a-HfO2 surface, OH coverage 6.7 nm⁻², reaction O-Hf(NMe2)3* + H2O → O-Hf(NMe2)2(OH)* + HNMe2 (co-reactant's ligand exchange; following O-H* + Hf(NMe2)4 → O-Hf(NMe2)3* + HNMe2; the grafted Hf is bonded to one O and one OH of the surface), slab model with a 1.19 nm² lateral cell | rev-vdW-DF2//r2SCAN+rVV10 (remark: r2SCAN+rVV10 missed its lab check on barriers; a barrierless path may exist; one patch of a glass that a learned potential made; the barrier may be largely the molecule's release from another site) | activation energy with respect to the adsorbed reactant 0.12 eV | E_TS relative to separated reactants -0.60 eV | reverse activation energy from the adsorbed products 0.68 eV | overall energy barrier including desorption (largest rise from any state to a later one) 0.44 eV
process GaO(g) + e⁻ → Ga⁺(g) + O(g) + 2e⁻ | ωB97M-V//ωB97X-D3(BJ) (remark: not checked against measurements) | thermodynamic threshold (T = 0 K) 9.94 eV
gas-phase reaction cyclo[CH(CH3)CH2CH2CH2CH2] → cyclo[C(CH3)CH2CH2CH2CH] + H2 | RPBE//PBE0-D3(BJ) (remark: not checked against measurements) | molar reaction enthalpy at 298 K 79.3 kJ mol⁻¹
intermetallic Zr5AlPb3 (P6_3/mcm), r2SCAN lattice parameters and atomic positions | GGA-PBEsol | ρλ along the a axis at constant λ 42.1 ×10⁻¹⁶ Ω m² | c-axis ρ₀λ figure of merit in the constant-mean-free-path approximation 11.9 ×10⁻¹⁶ Ω m² | ρλ product (constant mean free path, from the direction-averaged conductivity) 22.8 ×10⁻¹⁶ Ω m²
gaseous Mo(PH3)⁻, sextet, anion of: (phosphine)molybdenum | ωB97X-D3(BJ) (remark: the ion is at best metastable) | q_Hirshfeld(Mo) -0.88 e | q_Hirshfeld(PH3) -0.12 e | Hirshfeld spin population on the Mo atom 4.72 | integrated Hirshfeld spin density on the phosphine ligand 0.28
gallium nitride GaN, N-site Si (SiN), charge 0, spin 1/2, about C1 symmetry, nucleus: Si with 4 Ga at 2.22 to 2.31 Å, part of the defect and with the most spin | HSE (remark: the isotropic part lacks core polarization) | ²⁹Si isotropic hf coupling (A_xx + A_yy + A_zz)/3 -1.75 MHz | anisotropic ²⁹Si hyperfine constant b (A∥ = a + 2b) -61.9 MHz
Hf(NMe2)4 adsorbed on hydroxylated anatase TiO2(001), with 4.7 terminal OH per nm², coverage 0.78 per nm², reacted: HfC8H25N4 (with H from the surface, on O and Ti) | HSE06-D3//r2SCAN+rVV10 (remark: not checked against measurements; the real surface's reconstruction is left out; other products may be lower) | reactive adsorption energy from the gas (negative if exothermic) -2.62 eV
O2 interstitial in amorphous In-Ga oxide with a cation ratio of In:Ga = 1:2, site: beside a void, form at q = 0: triplet O2, metal bonds: none on either O | DD-PBE0 (remark: a learned potential made the glass; not checked against measurements, and a related check on crystals missed; one site in one model; includes a lasting rearrangement of the glass) | (0/-2) CTL below the CBM 1.45 eV | (-1/-2) CTL below the CBM 1.33 eV
Al(CH2CHCH2)(C2H5)2(a) → Al(CH2CHCH2)(C2H5)(a) + C2H5(a), IrAl(110), Al/Ir termination | harmonic transition-state theory on r2SCAN+rVV10//rev-vdW-DF2 (remark: the same calculation in rev-vdW-DF2 missed its lab check on barriers) | 200 °C forward rate constant, log10(k/s⁻¹) 11.3 | 300 °C forward rate constant, log10(k/s⁻¹) 11.6 | 400 °C forward rate constant, log10(k/s⁻¹) 11.8 | log10 of the reverse rate constant in s⁻¹ at 300 °C, per site at unit coverages 8.0 | base-10 logarithm of the reactive sticking coefficient at 300 °C 0.0
O-vacancy defect in a-InGaZnO4 cooled at 3 K ps⁻¹, S5 (168-atom structural model) | DD-PBE0 + transition-state theory with r2SCAN prefactors (remark: a learned potential made the glass; not checked against measurements) | log10 of the defect diffusion coefficient in cm²/s at 100 °C, with the Fermi level at the CBM and trapping at charge 0 -27.8 | log10 of the defect diffusion coefficient in cm²/s at 200 °C, with the Fermi level at the CBM and trapping at charge 0 -22.1 | log10 of the defect diffusion coefficient in cm²/s at 300 °C, with the Fermi level at the CBM and trapping at charge 0 -18.3 | log10 of the defect diffusion coefficient in cm²/s at 400 °C, with the Fermi level at the CBM and trapping at charge 0 -15.7
Ta (Im-3m), Au on Ta's site | RPBE (remark: the same calculation in PBEsol missed its lab check) | triply degenerate eigenvalue of the elastic dipole tensor (> 0 for dilatation of the crystal) -1.8 eV
amorphous SiO2 with one OH group per six Si atoms (Si36O75H6 model), one He atom, lowest-energy site in one cell, centered 2.94 Å from the nearest atom of the pristine glass, shortest contact He–O 2.96 Å | r2SCAN on r2SCAN+rVV10 geometries (remark: not checked against measurements; the glass is a bond-switching model) | energy of solution from the gas phase (negative if energetically favourable) 0.00 eV
Si3N4, N recoil, β-Si3N4, PKA on a threefold axis and bonded to 3 Si, 182-atom supercell, 0 K, recoil away from one neighbor and ~3° off that bond axis, 58° from the direction to a bonded neighbor, 92° from the c axis, impact parameter 1.2 Å with the N atom 2.5 Å ahead, single trajectory, PKA energy 17.2 eV | r2SCAN molecular dynamics | displacement of the primary knock-on atom from its lattice site at 26.35 fs 2.39 angstrom | displacement of the primary knock-on atom from its lattice site at 38.96 fs 2.42 angstrom | displacement of the primary knock-on atom from its lattice site at 59.05 fs 2.53 angstrom | displacement of the primary knock-on atom from its lattice site at 89.37 fs 2.54 angstrom | displacement of the primary knock-on atom from its lattice site at 131.22 fs 2.68 angstrom | displacement of the primary knock-on atom from its lattice site at 194.38 fs 3.11 angstrom
O dangling bond (backed by one Si) with added H near the interface of SiO2 on Si(001) (model 4), 3.1 Å from interface 2 on the amorphous SiO2 side | r²SCAN (remark: one site in one model; a lower structure may be missing; the same calculation in HSE06 missed its lab check) | binding energy (positive if bound) relative to interstitial H 4.5 Å into the amorphous SiO2 (Fermi level at the VBM of Si) 2.85 eV | binding energy (positive if bound) relative to interstitial H 4.5 Å into the amorphous SiO2 (Fermi level at mid-gap of Si) 2.85 eV | binding energy (positive if bound) relative to interstitial H 4.5 Å into the amorphous SiO2 (Fermi level at the CBM of Si) 2.65 eV
the gas-phase ion-pair formation e⁻ + HCOOH → HOCH⁺ + O⁻ + e⁻, parent molecule: formic acid | CCSD(T)//ωB97X-D3(BJ) (remark: not checked against measurements) | thermodynamic threshold (T = 0 K) 14.96 eV
interstitial O in amorphous In-Ga-Zn oxide (In:Ga:Zn = 4:2:3), at a site where it rests at charge 0 as a peroxide ion, with O bonded to In at 2.11 Å, In at 2.29 Å, and O bonded to In at 2.17 Å, In at 2.21 Å | HISS (remark: a learned potential made the glass; not checked against measurements, and a related check on crystals missed; a single hole may be bound too weakly; one site in one model) | (0/-1) CTL below the CBM 0.76 eV | (-1/-2) CTL below the CBM 1.20 eV | (0/-1) CTL above the VBM 2.39 eV | (-1/-2) CTL above the VBM 1.95 eV
O at the [1-10]-tilt Σ3 (111) symmetric grain boundary in bcc Mo, interstitial solute, 1.45×10¹⁴ atoms/cm² | r2SCAN + Landauer transport (remark: this method missed its lab check on pure metals' clean boundaries; may not be converged) | additional specific resistance due to the solute 0.043 fΩ m² | areal resistance 0.826 fΩ m² | 1 − T̄ (T̄ = mean electron transmission probability) 50.0 % | Landauer conductance per unit cross-sectional area 0.6051 ×10¹⁵ S/m²
the aqueous cleavage of the Si-Cl bond of Si(SiH3)3-Cl (a cluster model of silicon after a halogen's etch) by water (helped by NH4⁺), 3 further explicit waters, etchant at 1 mol/L, direct path with no adduct | LC-ωPBE-D3(BJ)/SMD//B3LYP-D4 (remark: this method missed its lab check) | Gibbs free energy of the reactant complex relative to the separated reactants at 25 °C 28.1 kJ mol⁻¹ | ΔG(separated reactants → TS, 25 °C) for concerted Si–O formation, Si–Cl cleavage and H transfer 46.3 kJ mol⁻¹ | ΔG_PC relative to isolated reactants (T = 25 °C) 18.1 kJ mol⁻¹
Si2ON2 (Cmc2_1), Cr in an interstitial position (Cr_i) | HSE (remark: a lower state may be missing; this method missed its lab check on levels) | zero-phonon energy for electron capture at a centre of charge +2 4.45 eV | structural relaxation energy after a defect of charge +2 captures an electron 1.47 eV | average phonon energy for electron capture in charge state +2 63 meV | lower bound to the Huang-Rhys S factor for electron capture at a centre in charge state +2 23.2 | classical barrier for nonradiative electron capture in the +2 charge state 1.50 eV | PL band maximum ħω_max for radiative capture of a CBM electron in charge state +2 2.98 eV
pristine Si(001)(2×1), band of the Si-O stretch of OH bonded to Si (mixed with the motion of the slab's own bonds; bend of OH bonded to Si; the higher in wavenumber of 2 such; one mode per cell) at the reacting site after the step H2O(g) → OH* + H* (at the two atoms of one dimer (bare Si and bare Si)), computational cell 2.4 nm² in area | rev-vdW-DF2 (remark: not checked against measurements; the product may have lower forms) | per-cell infrared absorption intensity for light polarized normal to the surface 5.5 km/mol
amorphous SiO2 with 4.1 OH per nm², reaction [C7H17NO2Si]H* + Hf(NMe2)4 → [C7H17NO2Si]Hf(NMe2)3* + HNMe2 (Hf(NMe2)4 = tetrakis(dimethylamido)hafnium) at a full inhibitor layer of (3-aminopropyl)triethoxysilane (bound by APTES + H* → SiC7H18NO2* + C2H6O; 1.4 per nm²), less one molecule per cell,, 1.45 nm² cell | r2SCAN+rVV10 (remark: one patch of a glass that a learned potential made; the slab has a lower form) | shorter forming-or-breaking H-N distance at the TS 1.30 angstrom | d_long(H-N) of the reacting pairs at the TS 1.32 angstrom | shorter forming-or-breaking Hf-N distance at the TS 2.23 angstrom | d_long(Hf-N) of the reacting pairs at the TS 2.28 angstrom
gas-phase dissociation PMe2(NHMe) → PMe2 + NHMe | CCSD(T)//ωB97X-D3(BJ) (remark: not checked against measurements) | bond dissociation energy at 0 K 3.22 eV
wurtzite GaN co-doped with Mg (4.17% of cation sites) and Ti (4.17% of cation sites), zero stress, one Ga44Mg2Ti2N48 special quasirandom structure (SQS) | GGA-PBEsol (remark: the same calculation in r2SCAN+rVV10 missed its lab check) | ε_∞,⊥ 5.95 | ε_∞ parallel to c 6.17
N vacancy near the SiO2/polar-GaN interfaces, GaN (0001) Ga-face against SiO2, interface 1, 3.9 Å into GaN, site bonded to 4 Ga | HSE (remark: one site in one model; this method missed its lab check) | a_iso (69Ga, atom with the most spin, q = +2) 93.4 MHz